First-principles data

Task: estimate the r2SCAN+rVV10, for the best-conducting or the mean polarisation result for TiSCl (Pmmn) (remark: above a zero of ε1 at 1.05 eV that is too damped to count).
Answer: lowest plasmon energy (best-conducting or mean polarization) 21.63 eV

Q: What does r2SCAN+rVV10, for the best-conducting or the mean polarisation give for BiTe (Fm-3m)?
A: The lowest plasmon energy (best-conducting or mean polarization) is 5.50 eV.

Q: What does r2SCAN+rVV10, for the best-conducting or the mean polarisation give for Tm3S4 (C2/m)?
A: The lowest plasmon energy (best-conducting or mean polarization) is 1.73 eV.

Task: estimate the r2SCAN, for the best-conducting or the mean polarisation result for Zr2CN (C2/m) (remark: above a zero of ε1 at 2.07 eV that is too damped to count).
Answer: lowest plasmon energy (best-conducting or mean polarization) 15.49 eV